{"formula": "Ag9Au2Sn", "sg": "P4/mmm", "xc": "r2SCAN", "mean interband ε2 from 800 to 2500 nm": 31}